When Mn5 Mo5 Si6 (Amm2) is calculated with r²SCAN, the Bader volume averaged over Mo sites is 15.2 Å³, the Bader volume averaged over Mn sites is 10.6 Å³ and the Bader volume averaged over Si sites is 13.7 Å³.
We ran r²SCAN on Ir2 Ni1 Ru2 (C2/c) and found that its Bader volume averaged over Ni sites is 9.9 Å³, its Bader volume averaged over Ru sites is 13.1 Å³ and its Bader volume averaged over Ir sites is 15.2 Å³.
We ran r²SCAN+rVV10 on RaSr2Sb2 (P-3m1) and found that its Bader volume averaged over Ra sites is 36.8 Å³, its Bader volume averaged over Sr sites is 24.2 Å³ and its Bader volume averaged over Sb sites is 66.9 Å³.
We ran r²SCAN+rVV10 on C6H9NO5S (P21) and found that its Bader volume averaged over C sites is 10.5 Å³, its Bader volume averaged over H sites is 4.0 Å³, its Bader volume averaged over O sites is 16.4 Å³, its Bader volume averaged over N sites is 12.3 Å³ and its Bader volume averaged over S sites is 3.6 Å³.